ωB97M-V//PBE0-D3(BJ) predicts that the gas-phase reaction ZnEt2 + HF → ZnEtF + C2H6 (remark: not checked against measurements; the barrier from the reactants' complex may be much higher) has a one-step enthalpic barrier at 298 K, measured from the isolated reactants of 30.1 kJ/mol, a single-step Gibbs energy of the transition state relative to separated reactants at 298 K and 1 bar of 71 kJ/mol, a single-step Gibbs energy of the transition state relative to separated reactants at 500 K and 1 bar of 99 kJ/mol and a single-step Gibbs energy of the transition state relative to separated reactants at 700 K and 1 bar of 128 kJ/mol.
r2SCAN+rVV10 predicts that HCHO adsorbed on α-quartz SiO2(0001) with 9.7 geminal silanols per nm² (coverage 0.70 per nm², intact) (remark: at best metastable, as a reacted form is lower in r2SCAN+rVV10) has a shortest hydrogen bond donated by surface O-H groups, H···O distance of 1.87 angstrom, a largest C-O bond length change upon adsorption of 0.009 angstrom and a largest C-H bond length change upon adsorption of -0.006 angstrom.
r2SCAN+rVV10 predicts that EtNH2 adsorbed on a free monolayer of MoS2 (undissociated, 0.72 molecules/nm²) has a minimum nonbonded N(ads)···S(surf) distance of 3.20 angstrom.
r2SCAN+rVV10//rev-vdW-DF2 predicts that the decomposition of adsorbed Al(N(CH3)2)3Cl to adsorbed Al(N(CH3)2)3 and adsorbed Cl on IrAl(110) terminated by both Al and Ir (remark: the same calculation in rev-vdW-DF2 missed its lab check) has an E_a from the adsorbed reactant of 1.01 eV.
DFT-r2SCAN gives Gd-substituted wurtzite AlN (16.7% cation-site substitution) ((0001) layer under equibiaxial strain of +2%, one Al40Gd8N48 special quasi-random cell, domain-wall-free polarity inversion through the h-BN-like layered structure) (remark: not checked against measurements) a polarization reversal barrier of 315.3 meV per formula unit and an E_reversed − E_initial (dopants fixed in place) of 4.8 meV per formula unit.
CCSD(T)//ωB97X-D3(BJ) predicts that the gas-phase dissociative electron attachment e⁻ + AlMe(OAc) → AlMe + OAc⁻ (remark: not checked against measurements) has a 0 K thermochemical threshold energy of 0.98 eV.
r2SCAN+rVV10 predicts that tetragonal (P42/nmc) Hf0.5Zr0.5O2:Gd with Gd at a cation-site fraction of 6.25% and compensating V_O at an O-site fraction of 1.56% (on a (001) polar-phase template at -2% epitaxial strain, in its own energetically favored orientation, one Hf15Zr15Gd2O63 quasirandom configuration) has a mean Born charge of gadolinium of 4.05 e, a mean Born charge of hafnium of 5.24 e, a mean Born charge of zirconium of 5.40 e and a mean Born charge of oxygen of -2.66 e.
DFT-r2SCAN predicts that the jump of one solute Cr atom into a neighboring Ru vacancy in Ru (P63/mmc) (2.7 Å jump with fractional vector 1, 1, 0) (remark: not checked against measurements) has an activation barrier for the jump of 1.44 eV.
LAK on r2SCAN geometries gives an H atom (of a hydroxyl; nearest O at 1.017 and 1.58 Å; its O has Ga at 1.93 Å (which has 5 O), Zn at 2.12 Å (5 O), In at 2.27 Å (5 O)) at an O vacancy holding two H (charge +2; as one H on metal and a hydroxyl; the missing O was bonded to 2 In, 1 Ga and 1 Zn; nearest metals Zn at 1.9 Å, In at 2.2 Å, Ga at 2.4 Å, In at 2.6 Å and Zn at 3.2 Å) in amorphous multicomponent oxide with In, Ga and Zn cations in a mole ratio of 2:1:2 (remark: such values missed their lab check, which had only other elements; a learned potential made the glass) a NQCC C_Q for ²H of 0.149 MHz and an EFG tensor asymmetry of 0.02.
scalar-relativistic PBE0 gives an isolated pair of neutral F and Co atoms (lowest electronic state found, head-on collision, by centre-of-mass energy) (remark: not checked against measurements) a closest-approach distance at 1000 eV of 0.3933 angstrom and a closest-approach distance at 3000 eV of 0.2486 angstrom.
harmonic transition-state theory on r2SCAN+rVV10//rev-vdW-DF2 gives the Ti(NH2)Cl4*-to-Ti(HCl)(NH)Cl3* step over the N/Ti-terminated TiN(100) facet (remark: the same calculation in rev-vdW-DF2 missed its lab check on barriers) a log10 of the forward rate constant in s⁻¹ at 200 °C of -0.4, a log10 of the forward rate constant in s⁻¹ at 300 °C of 2.1, a log10 of the forward rate constant in s⁻¹ at 400 °C of 3.9 and a log10(k_rev/s⁻¹) at 300 °C of 11.8.
rev-vdW-DF2 gives CoH(PF3)4 surface species on a CoSi2(111) slab with silicon termination (remark: this method missed its lab check on binding energies) a harmonic Gibbs free energy of adsorption at 10 Pa and 200 °C of 0.82 eV, a harmonic Gibbs free energy of adsorption at 10 Pa and 300 °C of 1.10 eV and a harmonic Gibbs free energy of adsorption at 10 Pa and 400 °C of 1.37 eV.
r2SCAN+rVV10 predicts that single Cu atom on freestanding graphene with a divacancy whose 4 edge carbons each bind a single H (remark: this method missed its lab check) has a depth of the deepest binding site below the free-atom energy (positive if bound) of 0.93 eV, an energy at the penetration transition state, referenced to the free atom of -0.19 eV, an E_f at the lowest-energy site (μ_Cu = bulk Cu) of 3.21 eV, an energy relative to bulk Cu at the transition state for passing through of 3.95 eV, an energy at the global minimum site vs. adatom on the pristine sheet of -0.30 eV and an E_TS for penetration vs. adatom on the pristine sheet of 0.44 eV.
HSE06 on r2SCAN+rVV10 geometries gives Si:HfO2 in the non-polar Pbcn phase, 6.25% Si on cation sites (on a (001) polar-phase template at -1% epitaxial strain, in its own energetically favored orientation, one Hf30Si2O64 quasirandom configuration) (remark: not checked against measurements) a calculated band gap E_g (counting any defect levels) of 6.09 eV.
HSE06 on r2SCAN geometries gives an O atom (bonded to 1 Ga and 2 Zn; 3.69 Å from the defect) at interstitial H (charge +1; as a hydroxyl; nearest metals Ga at 2.5 Å, Zn at 2.6 Å, Zn at 2.6 Å, Ga at 2.7 Å and In at 2.7 Å) in amorphous multicomponent oxide with In, Ga and Zn cations in a mole ratio of 1:1:2 (remark: such values missed their lab check; a learned potential made the glass; the sign means little, as η is near 1) a ¹⁷O quadrupolar coupling constant C_Q of -4.44 MHz.
DFT-r2SCAN predicts that shear displacement of 1/2[1-10] across the (110) slip plane in GaP (F-43m) has a length of the slip vector, b of 3.855 angstrom.
LAK ΔSCF on r2SCAN geometries predicts that an O atom (neighbours Ga at 1.89 Å (which has 4 O), Zn at 1.99 Å (4 O), Ga at 1.99 Å (4 O), In at 2.29 Å (5 O); 2.43 Å from the defect) at interstitial H (charge -1; as H on metal; nearest metals Ga at 1.7 Å, In at 2.1 Å, In at 2.4 Å, Zn at 2.8 Å and In at 3.0 Å) in amorphous multicomponent oxide with In, Ga and Zn cations in a mole ratio of 1:2:1 (remark: not checked against measurements; a learned potential made the glass; usually not the lowest form at this charge; includes a lasting rearrangement of the glass; without the cell's charged background, about 0.2 eV higher per unit of positive charge) has an O 1s XPS binding energy shift vs. the mean over O atoms in the defect-free film of -0.34 eV.
rev-vdW-DF2//r2SCAN+rVV10 gives H2 adsorbed on hydroxylated monoclinic ZrO2(-111), with 4.5 bridging OH per nm², carrying the product of MoCl5 → MoCl4* + Cl* (1.33 nm² surface unit cell) (remark: not checked against measurements; the precursor's own reaction is doubtful; the reference surface relaxed to a lower form) a molecular ΔE_ads (negative for binding) of -0.12 eV.
r2SCAN + transition-state theory gives interstitial H in amorphous InGaZnO4 of low density (4.75 g/cm³) (mean over sites) (remark: a learned potential made the glass; not checked against measurements; in r2SCAN it would probably ionise first at some sites) a lg(k/s⁻¹) for the lowest-barrier H jump from metal to metal at 100 °C in charge state -1 of 3.7, a lg(k/s⁻¹) for the lowest-barrier H jump from metal to metal at 250 °C in charge state -1 of 6.4 and a lg(k/s⁻¹) for the lowest-barrier H jump from metal to metal at 400 °C in charge state -1 of 7.9.
r2SCAN+rVV10 gives the reaction C4H12NOSi* + H2 → C4H13NOSi + H* at a full inhibitor layer of bis(dimethylamino)dimethylsilane (bound by SiMe2(NMe2)2 + H* → SiC4H12N* + C2H7N; 1.7 per nm²) on amorphous HfO2 surface with an OH density of 6.7 nm⁻² (1.19 nm² surface unit cell) (remark: one patch of a glass that a learned potential made) a q_Bader of the reacting Hf atom at the transition state of 2.67 e and a q_Bader of the reacting O atom at the transition state of -1.49 e.
HSE06 on r2SCAN+rVV10 geometries gives zinc blende GaN with Be on 16.7% of the cation sites and Sn on 16.7% of the cation sites (stress-free, one quasi-random Ga32Be8Sn8N48 cell) (remark: not checked against measurements) an energy difference from the wurtzite phase, E − E_wurtzite of -1.4 meV per formula unit.
ωB97M-V/SMD//B3LYP-D4 predicts that the second transition state in the aqueous cleavage of the P-O bond of PO(OH)2-OPO(OH)2 (a cluster model of phosphosilicate glass) by HF (3 further explicit waters, etchant at 1 mol/L, associative path; at this point: H transfer) has a Wiberg bond index of the P–O bond to the leaving group of 0.51, an IAO-derived charge of the phosphorus center of 2.26 e and an IAO-derived partial atomic charge on the O being displaced of -0.98 e.
RPBE//rev-vdW-DF2 predicts that the reaction CH3O* → CH3* + O* on Si-terminated NbSi2(10-12) (remark: a structure isn't fully relaxed; the surface itself rearranges) has an E_a from the adsorbed reactant of 1.47 eV.
rev-vdW-DF2 predicts that the reaction SiH2Br* → SiHBr* + H* on Si-terminated TaSi2(10-12) (remark: not checked against measurements; the surface itself rearranges) has a reaction energy relative to isolated adsorbed species, without coadsorbate interactions of -0.35 eV.